Calculated properties

ZrO₂ (Pca2₁) doped with Ti at 6.25% of the cation sublattice, 0% biaxially strained (001) film, disorder represented by a single Zr₃₀Ti₂O₆₄ SQS, concerted polarization flip along the tetragonal pathway by r²SCAN+rVV10 (remark: this method missed its lab check; real films switch at far lower fields) => intrinsic coercive field from the path's steepest slope (forward) 7.7 MV/cm, intrinsic coercive field from the path's steepest slope (backward) 10.7 MV/cm
polar Pca2₁ phase of ZrO₂ with 6.25 cat.% Sc and compensating vacancies on 1.56% of O sites, fully relaxed at zero stress, one Zr₃₀Sc₂O₆₃ special quasirandom structure, uniform switching path that exchanges the polar and spacer layers by DFT (r2SCAN) (remark: the same calculation in r2SCAN+rVV10 missed its lab check; real films switch at far lower fields) => intrinsic coercive field from the path's steepest slope (forward) 8.5 MV/cm, intrinsic coercive field from the path's steepest slope (backward) 6.9 MV/cm
wurtzite Al0.75Sc0.25N with In on 16.7% of the cation sites, stress-free, one quasi-random Al28Sc12In8N48 cell, uniform polarization reversal through the layered hexagonal structure by DFT (r2SCAN) (remark: the same calculation in r2SCAN+rVV10 missed its lab check; real films switch at far lower fields) => intrinsic coercive field from the path's steepest slope (forward) 22.0 MV/cm, intrinsic coercive field from the path's steepest slope (backward) 22.4 MV/cm
polar orthorhombic (Pca21) Hf0.5Zr0.5O2, (111) film at -2% biaxial strain, one quasi-random Hf16Zr16O64 cell, uniform polarization reversal with oxygen crossing the cation planes, through Pbcm by DFT (r2SCAN) (remark: the same calculation in r2SCAN+rVV10 missed its lab check; real films switch at far lower fields) => intrinsic coercive field from the path's steepest slope (forward) 15.6 MV/cm, intrinsic coercive field from the path's steepest slope (backward) 15.6 MV/cm